Simulation summary

[PBEsol] Ta5Ru (C2/m, No. 12): DOS near E_F (about ±0.2 eV) = 0.673 states/eV per atom
[MVS] Sr3AgIn, (001) film, about 11 Å thick ({110} on the underlying tetragonal axes) (remark: doubtful): DOS near E_F (about ±0.2 eV) = 0.748 states/eV per atom
[r²SCAN] V2FePt6 (10-10) surface (P-62m, No. 189), 6.4 Å thick film (remark: not the ground state): DOS near E_F (about ±0.2 eV) = 0.861 states/eV per atom, spin polarization around the Fermi energy = 16.21 %, maximum atom-resolved spin moment = 3.471 μB
[r²SCAN] Ni5CuAl4 (110) surface (P4/mmm, No. 123), 8.1 Å thick film (remark: doubtful): DOS near E_F (about ±0.2 eV) = 0.512 states/eV per atom
[PBEsol] Ti3Cu2O (001) surface (P4_132, No. 213), 8.3 Å thick film: DOS near E_F (about ±0.2 eV) = 1.004 states/eV per atom
[LDA] Mg3PdIn (C2/m), (100) surface, 10.2 Å film (remark: doubtful): DOS near E_F (about ±0.2 eV) = 0.364 states/eV per atom
[PBEsol] Sc2As (001) surface (P4/nmm, No. 129), 7.4 Å thick film: DOS near E_F (about ±0.2 eV) = 0.967 states/eV per atom
[r²SCAN] rock-salt ZrN: DOS near E_F (about ±0.2 eV) = 0.326 states/eV per atom, average Fermi velocity = 10.40 10⁵ m/s
[HSE12] Ag2Cu3, (101)-oriented film, ≈8 Å thick, Ag → In substitution at the outermost Ag sites (remark: doubtful): DOS near E_F (about ±0.2 eV) = 0.220 states/eV per atom
[PBEsol] Ni4ZnAl3 (110) surface (P4/mmm, No. 123), 8.1 Å thick film: DOS near E_F (about ±0.2 eV) = 0.541 states/eV per atom
[r2SCAN+SOC] MgScRhPd (F-43m), (110) surface, 4.5 Å film: DOS near E_F (about ±0.2 eV) = 0.360 states/eV per atom
[r²SCAN] Mg3Pt7 (100) surface (C2/m, No. 12), 20.8 Å thick film: DOS near E_F (about ±0.2 eV) = 0.595 states/eV per atom
[r²SCAN] Ir, (0001)-oriented film, ≈13 Å thick, Ir → Pt substitution at the outermost Ir sites: DOS near E_F (about ±0.2 eV) = 1.206 states/eV per atom
[HISS] InSn (001) surface (Pmmn, No. 59), 13.4 Å thick film: DOS near E_F (about ±0.2 eV) = 0.312 states/eV per atom
[PBEsol] LiNi2Si, (110) film, about 10 Å thick, with Mg for the outermost Li (remark: doubtful): DOS near E_F (about ±0.2 eV) = 0.569 states/eV per atom
[r²SCAN] Ta2WMoC4 (P3m1, No. 156): DOS near E_F (about ±0.2 eV) = 0.396 states/eV per atom
[HSE06] Nb2VC2, (001)-oriented film, slab thickness of about 11 Å, surface indexed in the ordered cell: DOS near E_F (about ±0.2 eV) = 0.457 states/eV per atom
[PBEsol] Sc2AgGa (110) surface (P4/mmm, No. 123), 4.7 Å thick film: DOS near E_F (about ±0.2 eV) = 1.299 states/eV per atom
[r²SCAN] LaNi2Zn5, (010)-oriented film, slab thickness of about 7 Å, surface indexed in the ordered cell: DOS near E_F (about ±0.2 eV) = 0.481 states/eV per atom
[r2SCAN+D3(BJ)] Zr3NbPd2 (101) surface (P4/mmm, No. 123), 12.7 Å thick film: DOS near E_F (about ±0.2 eV) = 1.057 states/eV per atom
[r²SCAN] Mg5TiIr6 (001) surface (Immm, No. 71), 19.5 Å thick film: DOS near E_F (about ±0.2 eV) = 0.419 states/eV per atom
[LDA] NiCuAl2 (Fm-3m, No. 225): DOS near E_F (about ±0.2 eV) = 0.220 states/eV per atom, average Fermi velocity = 10.70 10⁵ m/s
[r²SCAN] YFe4Sn6 (001) surface (I-42m, No. 121), 9.4 Å thick film: DOS near E_F (about ±0.2 eV) = 0.523 states/eV per atom, spin polarization around the Fermi energy = -8.25 %, maximum atom-resolved spin moment = 2.799 μB
[PBEsol] MgAgBi, (110)-oriented film, ≈12 Å thick, Ag → Cu substitution at the outermost Ag sites: DOS near E_F (about ±0.2 eV) = 0.169 states/eV per atom